Simulation summary

According to PBEsol on HSE06 geometries, a pair made of an arsenic vacancy and a hydrogen interstitial in ZB GaAs (charge -1, spin 1/2, about C1 symmetry, nucleus: As with 4 Ga at 2.44 to 2.49 Å, 2.49 Å from the atom with the most spin) (remark: this charge is never the stable one) has a quadrupole coupling constant e²qQ/h of ⁷⁵As of -22.1 MHz and a N↑ − N↓ in the atom's Voronoi cell of 0.071 electrons.